an O vacancy near the interface of amorphous Al2O3 on monolayer WSe2, 4.8 Å into the amorphous Al2O3 from interface 1, at a site bonded to 3 Al, Fermi level at the VBM of monolayer WSe2, against O2 molecules | HISS (remark: one site in one model; includes a wider rearrangement of the stack; a lower structure may be missing; not checked against measurements) | formation energy (charge +2) 4.41 eV